trigonal PtBi$_2$ (P31m), r2SCAN lattice parameters and atomic positions | r2SCAN + SOC (remark: without dispersion, so weakly bound layers or chains may lie too far apart) | ballistic conductance per unit area across the (0001) plane: 0.187 ×10¹⁵ S/m² | ballistic conductance per unit area across the (10$\bar{1}$0) plane: 0.168 ×10¹⁵ S/m² | ballistic conductance per unit area across the (11$\bar{2}$0) plane: 0.167 ×10¹⁵ S/m² | ballistic conductance per unit area across the (10$\bar{1}$1) plane: 0.183 ×10¹⁵ S/m²